First-principles data

HSE06+D3(BJ) predicts that ScMg2As2 in P-3m1 (-1% isotropic strain within the (10-10) plane) has a density of states within about 0.2 eV of the Fermi level of 0.350 states/eV per atom, an energy relative to the unstrained cell of 1.330 meV/atom and a mean in-plane stress, positive in tension of -1.159 GPa.

WC predicts that CrMnRh4Al2 in P4/mmm has a density of states within about 0.2 eV of the Fermi level of 0.539 states/eV per atom, a spin polarisation near the Fermi level of 84.15 %, a largest spin moment on one atom of 3.444 μB, a magnetocrystalline anisotropy (positive for an easy axis) of -0.021 meV/atom, a magnetocrystalline anisotropy per volume (positive for an easy axis) of -0.248 MJ/m³ and an orbital moment of the most magnetic element of 0.032 μB.

DFT (LDA) predicts that Ni3S4 in R-3m has a density of states within about 0.2 eV of the Fermi level of 0.422 states/eV per atom.

r²SCAN+rVV10 gives MoVPtS6 in Cm a density of states within about 0.2 eV of the Fermi level of 0.344 states/eV per atom.

DFT-PBEsol gives WFeSr2Se6 in Fm-3m a density of states within about 0.2 eV of the Fermi level of 0.799 states/eV per atom, a spin polarisation near the Fermi level of -12.01 % and a largest spin moment on one atom of 3.000 μB.

PBEsol+SOC gives beta-USi2 in P6/mmm (+2% biaxial strain in the (10-10) plane) a density of states within about 0.2 eV of the Fermi level of 1.832 states/eV per atom, a largest spin moment on one atom of 0.970 μB and a largest orbital moment on one atom, in size of 1.416 μB.

SG4 gives ZrMo2S3Te3 in P3m1 (remark: doubtful) a density of states within about 0.2 eV of the Fermi level of 0.358 states/eV per atom.

DFT-PBEsol predicts that Al5Ag3PtIr in P4mm (in the IrPtNi3Al5 lattice) has a density of states within about 0.2 eV of the Fermi level of 0.296 states/eV per atom.

DFT-r2SCAN predicts that FeCrSrP2 in I-4m2 has a density of states within about 0.2 eV of the Fermi level of 0.468 states/eV per atom, a spin polarisation near the Fermi level of -10.39 %, a shear modulus (Hill average) of 51.10 GPa, a Young's modulus (Hill average) of 127.8 GPa, an elastic constant C11 of 175.9 GPa and an elastic constant C12 of 62.99 GPa.

DFT-PBEsol predicts that Pd2IrTi3Ge2Si in Amm2 has a density of states within about 0.2 eV of the Fermi level of 0.751 states/eV per atom.

WC predicts that BiAuSr in P-6m2 has a density of states within about 0.2 eV of the Fermi level of 0.310 states/eV per atom and a mean Fermi velocity of 3.966 10⁵ m/s.

SCAN predicts that FeV3 in Pm-3n (remark: doubtful) has a density of states within about 0.2 eV of the Fermi level of 0.734 states/eV per atom.

MS-B86bl predicts that TiIrCo4 in F-43m (remark: doubtful) has a density of states within about 0.2 eV of the Fermi level of 0.930 states/eV per atom, a spin polarisation near the Fermi level of -49.91 % and a largest spin moment on one atom of 1.651 μB.

DFT-PBEsol gives Pd2GdSi2 in I4/mmm (uniaxial [001] strain of -1.5%) a density of states within about 0.2 eV of the Fermi level of 0.527 states/eV per atom, a spin polarisation near the Fermi level of -12.85 %, a largest spin moment on one atom of 7.004 μB, an energy relative to the unstrained cell of 1.684 meV/atom and a uniaxial stress, positive in tension of -1.866 GPa.

HISS gives Ru2AgCu3 in Amm2 a density of states within about 0.2 eV of the Fermi level of 0.493 states/eV per atom.

AM05 predicts that Fe7Mn in Im-3m has a density of states within about 0.2 eV of the Fermi level of 1.129 states/eV per atom, a spin polarisation near the Fermi level of 51.12 % and a largest spin moment on one atom of 2.098 μB.

WC predicts that rock-salt cadmium(II) selenide has a density of states within about 0.2 eV of the Fermi level of 0.333 states/eV per atom and a mean Fermi velocity of 4.080 10⁵ m/s.

MS2 gives dhcp aluminium in P63/mmc a density of states within about 0.2 eV of the Fermi level of 0.397 states/eV per atom and a mean Fermi velocity of 13.16 10⁵ m/s.

DFT-HSE06 gives Fe3CoMn2 in C2/m (remark: doubtful: the run may have ended in a false, metastable or unconverged electronic or spin state) a density of states within about 0.2 eV of the Fermi level of 0.445 states/eV per atom, a spin polarisation near the Fermi level of -25.72 % and a largest spin moment on one atom of 2.868 μB.

DFT-HSE06 gives Tl3Co2Mn in P4/mmm a density of states within about 0.2 eV of the Fermi level of 0.337 states/eV per atom, a spin polarisation near the Fermi level of -9.32 % and a largest spin moment on one atom of 4.697 μB.

DFT-PBEsol predicts that Sn6AgCu2 in C2/m has a density of states within about 0.2 eV of the Fermi level of 0.385 states/eV per atom.

DFT-PBEsol gives CoPtAuAgSn4 in Cm a density of states within about 0.2 eV of the Fermi level of 0.519 states/eV per atom.

PBEsol+SOC predicts that InFe3Mg2 in R-3m has a density of states within about 0.2 eV of the Fermi level of 0.890 states/eV per atom, a largest spin moment on one atom of 2.262 μB and a largest orbital moment on one atom, in size of 0.051 μB.

OFR2 gives Ag4Sc5Si in P4/mmm (remark: doubtful: the average over energy may be far from the value at the Fermi level itself, and can even change the other way) a density of states within about 0.2 eV of the Fermi level of 0.799 states/eV per atom.